{"formula": "trigonal InGaAs2", "sg": "P3m1", "case": "+2.4% biaxial strain in the (10-10) plane", "xc": "PET-MAD-S 1.6 (machine-learned potential)", "energy difference ΔE with respect to the unstrained lattice [meV atom⁻¹]": 11.20, "average of the two in-plane principal stresses (tension taken as positive) [GPa]": 2.792}